Computed values

A Re_{Si} center in beta-trisilicon tetranitride (charge 0, spin 1/2, about Cs symmetry, nucleus: Si with 4 N at 1.72 to 1.73 Å, 5.28 Å from the atom with the most spin, mean of 2 alike) was studied in HSE06 hybrid DFT (remark: the isotropic part lacks core polarization), where its ²⁹Si HFC Axx (principal value of smallest magnitude) equals -2.20 MHz, its ²⁹Si A-tensor principal component of second-largest magnitude equals -2.24 MHz and its ²⁹Si HF tensor principal value Aii (largest in magnitude) equals -3.09 MHz.